First-principles data

compound; space group; case; theory; remark; result
Hf6IrSb2; P-62m; (21-30) surface plane; r2SCAN; -; surface energy per unit area 1.75 J/m^2
TiAl3(001) on a NaCl(100) substrate, coincidence cell 2; -; -; r2SCAN+rVV10 with HSE06 band edges; this method failed a lab check: a barrier's change between two metals on one substrate; "n-type Schottky barrier height 2.32 eV; p-type Schottky barrier height 4.37 eV"
RuO2(101)/Ru(10-10), coincidence cell 2; -; -; r2SCAN+rVV10; -; "separation work 3.47 J/m^2; shortest nearest-neighbour distance across the interface 2.09 angstrom; contact potential across the interface 0.598 eV"
LiCl(100) on KLaO2(10-14); -; -; r2SCAN+rVV10 with HSE06 band edges; -; "valence band offset (LiCl relative to KLaO2) -1.06 eV; conduction band offset (LiCl relative to KLaO2) 1.70 eV"
Ru(0001)/SnO2(100), coincidence cell 3; -; -; r2SCAN+rVV10; -; "shortest nearest-neighbour distance across the interface 1.96 angstrom; interface dipole potential step ΔV -1.18 eV"
Pnma Ca2GeO4(010) on Pnma Ca2SiO4(010), fit 2; -; -; r2SCAN+rVV10; -; "separation work 2.67 J/m^2; shortest nearest-neighbour distance across the interface 2.30 angstrom; interface dipole potential step ΔV 0.185 eV"
MgO(100) on PbS(100), coincidence cell 2; -; -; r2SCAN+rVV10 with HSE06 band edges; -; "valence band offset (MgO relative to PbS) -2.23 eV; conduction band offset (MgO relative to PbS) 4.02 eV"
BaO(100) on SrS2(112), coincidence cell 3; -; -; r2SCAN+rVV10 with HSE06 band edges; -; "valence band offset (BaO relative to SrS2) -1.59 eV; conduction band offset (BaO relative to SrS2) -0.735 eV"